formula	symmetry	functional	theoretical minimum direct energy gap [eV]
orthorhombic Sb4N6O	Pnnm	HSE	2.474